lanthanum indate(112̄0) surface (P6₃cm, No. 185), outermost layer InO₂, subsurface La₂O₂, from the bulk band edges by DFT (r2SCAN) → electron affinity 3.18 eV
Ca₅As₄P₄(131) surface (C2/m, No. 12), outermost layer P, subsurface As, from the bulk band edges by DFT (r2SCAN) → electron affinity 3.17 eV
LaScF₆(110) surface (Fm3̄m, No. 225), outermost layer 2 F, subsurface LaScF₂, from the bulk band edges by hybrid DFT (HSE06) → electron affinity 3.08 eV
Ba₂TeF₂(103) surface (I4/mmm, No. 139), outermost layer F, subsurface Ba, from the bulk band edges by hybrid DFT (HSE06) → electron affinity 0.91 eV
RbBiSiS₄(010) surface (P2₁/c, No. 14), outermost layer a half-occupied layer of S, subsurface a half-occupied layer of S and S, from the bulk band edges by r²SCAN+rVV10 → electron affinity 3.91 eV
NbP₂S₈(001) surface (P4̄n2, No. 118), outermost layer 2 S, subsurface P, from the bulk band edges by DFT (r2SCAN) → electron affinity 3.87 eV
Gd₂GeO₅(001) surface (P2₁/c, No. 14), outermost layer O (out of GdO), subsurface Gd, Ge, a half-occupied layer of O, O, O, Gd (out of GdO), GdO, O, O, Gd, Ge, 4 O, Ge, Gd, O, O, GdO and GdO, from the bulk band edges by DFT (r2SCAN) → electron affinity 3.07 eV
Sr4Ga(CN2)N3 (P21/c), (100) surface, ending in N over C, from the bulk band edges by DFT (r2SCAN) → electron affinity 3.17 eV
AgNO3 (R3c), (11-20) surface, ending in O over O and O, from the bulk band edges by hybrid DFT (HSE06) → electron affinity 4.24 eV
Nb12WO33 (C2), (10-1) surface, ending in O over half a plane of Nb, half a plane of O, O (out of 3 O), half a plane of Nb, 2 O (out of 3 O), half a plane of O, half a plane of Nb and O, from the bulk band edges by DFT (r2SCAN) → electron affinity 4.18 eV
CaCuCrS3 (P21/m), (100) surface, ending in Cu over S, from the bulk band edges by DFT (r2SCAN) → electron affinity 4.18 eV
LuCu₂O₄(110) surface (I4₁/a, No. 88), outermost layer O, subsurface 2 Cu, from the bulk band edges by hybrid DFT (HSE06) → electron affinity 5.11 eV
CaV₂O₄(001) surface (C222₁, No. 20), outermost layer O, subsurface V, from the bulk band edges by r²SCAN+U → electron affinity 3.09 eV
BiAs₃S₆(001) surface (P2₁/m, No. 11), outermost layer S, subsurface As and S, from the bulk band edges by hybrid DFT (HSE06) → electron affinity 4.18 eV
C₉H₉ClCuN₅(100) surface (P1̄, No. 2), outermost layer H (out of CNH), subsurface C (out of CH), 2 H (out of C₂H₃), C₂H (out of C₂H₃), H (out of CH), C, CN (out of CNH) and N, from the bulk band edges by r²SCAN+rVV10 → electron affinity 2.31 eV
cubic lanthanum chromium oxide(211) surface, outermost layer a half-occupied layer of O, subsurface LaCrO, from the bulk band edges by r²SCAN+U → electron affinity 2.70 eV
Ba₄Zr₃TiO₁₂(110) surface (I4mm, No. 107), outermost layer a half-occupied layer of O, subsurface Ba₂ZrTiO₂, from the bulk band edges by hybrid DFT (HSE06) → electron affinity 2.59 eV
Pb₂Ti₄O₉F₂(101̄) surface (C2/m, No. 12), outermost layer Pb, subsurface O, from the bulk band edges by DFT (r2SCAN) → electron affinity 3.26 eV
boron thiophosphate(001) surface (I222, No. 23), outermost layer 2 S, subsurface BP, from the bulk band edges by hybrid DFT (HSE06) → electron affinity 3.48 eV
AgCrSnS4 (Imma), (110) surface, ending in half a plane of Ag over S, from the bulk band edges by DFT (r2SCAN) → electron affinity 4.92 eV
anti-Ruddlesden–Popper Ca₄As₂O(103) surface (I4/mmm, No. 139), outermost layer a half-occupied layer of Ca, subsurface As, from the bulk band edges by hybrid DFT (HSE06) → electron affinity 0.46 eV
C₃H₄KN₇O(100) surface (P2₁, No. 4), outermost layer a half-occupied layer of N, subsurface N, K, a half-occupied layer of N and N, from the bulk band edges by r²SCAN+rVV10 → electron affinity 1.68 eV
Cu₂GaAlS₄(101) surface (I4̄, No. 82), outermost layer S, subsurface Al, S and Ga, from the bulk band edges by DFT (r2SCAN) → electron affinity 3.86 eV
β-Sr₂CrO₄(100) surface (Pna2₁, No. 33), outermost layer O, subsurface Sr (out of SrO) and SrO, from the bulk band edges by hybrid DFT (HSE06) → electron affinity 0.69 eV